Simulation summary

pseudomorphic Si0.5Ge0.5 on Si(001), Ge atom (bonded to 3 Si at 2.40 to 2.69 Å and 1 Ge at 2.45 Å; 3.5 Å from the defect's centre; 4.7 Å into the Si0.5Ge0.5 from the interface) at a Ge vacancy (charge -2; 2.1 Å into the Si0.5Ge0.5 from the interface) in a stack; r²SCAN ΔSCF on HSE06 geometries (remark: atoms' shifts narrowly missed their lab check; one small model of the interface); Ge 2p core-level shift (CLS) from the mean binding energy inside the Si0.5Ge0.5 in the absence of the defect -0.87 eV